{"formula": "HfO2/SiO2 gate stack on Si(110)", "case": "Hf atom (bonded to 6 O at 1.97 to 2.34 Å and 1 H at 2.03 Å; bonded to the added H; 1.2 Å into the amorphous HfO2 from the SiO2/HfO2 interface nearest the channel's lower face) at interstitial H (charge -1; 0.6 Å into the amorphous SiO2 from the SiO2/HfO2 interface nearest the channel's lower face) in a stack", "xc": "DFT-HSE06", "remark": "one small model of the interface", "intrinsic-atomic-orbital (IAO) charge of Hf (ground state) [e]": 1.47}